First-principles data

Compound & Space group & Functional & Remark & Hole mass (harmonic mean over directions) [m_e] \\
\hline
Al2GeSiO7 & Cm & PBE & doubtful & 1.939 \\